At the r2SCAN+rVV10 level, AlCl3 adsorption on AlN(10-10) bearing Al–NH2 and N–H terminations, one per top atom (coverage 1.08 per nm², intact) shows a shortest bond from adsorbate Al to surface N of 1.96 Å, a shortest hydrogen bond (N-H···Cl, from the surface's H to the acceptor) of 2.32 Å and a largest change in Al-Cl bond length on adsorption of 0.254 Å. According to r2SCAN+rVV10, AlMe2Cl adsorbed on β-Si3N4(0001) with 6.0 NH2 and 6.0 NH per nm² (coverage 0.67 per nm², intact) has a shortest bond from adsorbate Al to surface N of 1.99 Å, a shortest hydrogen bond (N-H···Cl, from the surface's H to the acceptor) of 2.42 Å, a largest change in Al-Cl bond length on adsorption of 0.082 Å and a largest change in Al-C bond length on adsorption of 0.030 Å.